Calculated properties

PBE gives cubic Li₂S a lattice constant a of 5.706 Å. Measurements on Li2S (Fm-3m) find a = 5.708 Å (antifluorite).